Computed values

r2SCAN predicts that a (11-20)-oriented surface of RuFrF6 in R-3m (12.2 Å thick film) has an ionization potential of 8.20 eV.

r2SCAN gives IrLa6P2Se3 in P-1 a lattice constant a of 4.267 Å, a lattice constant b of 8.728 Å and a lattice constant c of 9.607 Å.